Compound, Symmetry, Case, Functional, Remark, Surface energy [J/m²]
TiRu6Al5(010), "Cmmm, #65", 12.7 Å film, optPBE-vdW, doubtful: it includes the strain energy of another functional's geometry, 2.29